Computed values

transition-state theory on HSE06-D3(BJ)//r²SCAN+rVV10 with a ωB97M-V cluster correction run on hydroxylated α-cristobalite SiO₂(101) (4.9 OH/nm², single silanols), etch step (*O)Si(CH3)3 + HCl(g) → *OH + SiCl(CH3)3(g) (HCl breaking the last Si-O back bond), periodic slab with a lateral area of 1.63 nm² (remark: r2SCAN+rVV10 missed its lab check on barriers) finished: log₁₀ of the barrier-crossing rate (s⁻¹ per free site) from the gas phase at 25 °C and 1 Torr = -16.0, log₁₀ of the barrier-crossing rate (s⁻¹ per free site) from the gas phase at 250 °C and 1 Torr = -8.3, log₁₀ of the barrier-crossing rate (s⁻¹ per free site) from the gas phase at 600 °C and 1 Torr = -4.1, decadic logarithm of the barrier-crossing rate constant in s⁻¹ from the adsorbed state at 25 °C = -7.9
DD-PBE0 run on interstitial molecular O₂ in amorphous gallium zinc oxide (Ga:Zn = 1:5), at a site beside a void where it rests at charge 0 as a triplet O2 molecule, with O bonded to Zn at 2.29 Å, and O bonded to Zn at 2.44 Å (remark: a learned potential made the glass; not checked against measurements, and a related check on crystals missed; one site in one model) finished: acceptor level (0/-1) below Ec = 1.31 eV
r²SCAN ΔSCF on r²SCAN+rVV10 geometries run on bare TiN(100), N atom (in C2H6N; bonded to 2 C, and to Ti of the surface) of the adsorbed product of the step HfCp(NMe2)3 → Hf(C5H5)(NMe2)2* + NMe2*, coverage 0.86 per nm² (remark: not checked against measurements; the program warned about the relaxation's electronic state; the product may have lower forms; the hole is probably overscreened in this small cell) finished: N 1s CLS (ref.: N bonded to 2 C and Hf in HfCp(NMe2)3 gas, WF of adsorbate-free surface added) = -2.28 eV, final-state (screening) part of the N 1s shift (relative to N bonded to 2 C and Hf in gaseous HfCp(NMe2)3, after adding the adsorbate-free surface's work function) = -1.97 eV
PBEsol ΔSCF on r²SCAN+rVV10 geometries run on clean amorphous InGaZnO₄ surface, surface Zn atom (bonded to 3 O, and to O of the adsorbate; 1.7 Å below the adsorbate-free surface's top heavy atom) beside intact adsorbed HCOOH, adsorbate coverage of 0.86 per nm² (remark: its lab check passed, but had no case like this; one small patch, and a learned potential made the glass; its calibration, in a metal, may not carry over; at best metastable, as a reacted form is lower) finished: BE(Zn 2p3/2) relative to E_vac of the surface prior to adsorption (single-line experimental calibration) = 1027.46 eV
RPBE//rev-vdW-DF2 run on bond scission step SiI₂OCH(CH₂N(CH₃)₂)(CH₃)* → SiIOCH(CH₂N(CH₃)₂)(CH₃)* + I* on the Si termination of NiSi₂(111) (remark: not checked against measurements) finished: ΔrE for separately adsorbed species = -0.09 eV
DD-RSH-CAM run on t-ZrO₂, Fe interstitial defect (Feᵢ) (remark: a lower state may be missing; less sure for a partly filled d or f shell; an unsure finite-size correction; this method missed its lab check) finished: transition level (+6/+5) above Ev = 1.26 eV, transition level (+6/+5) below Ec = 5.41 eV
r²SCAN run on WSi₂ (#139), W-site Al (Al_W) (remark: not checked against measurements; may not be converged with the cell's size) finished: dissolution energy of Al with elemental bulk Al and W as reference states = 3.44 eV
CCSD(T)//PBE0-D3(BJ) run on gas-phase reaction Sc(SiMe3)Cl2 → ScCl2 + SiMe3 (remark: not checked against measurements) finished: bond dissociation enthalpy (BDE) at 298 K = 226.3 kJ mol⁻¹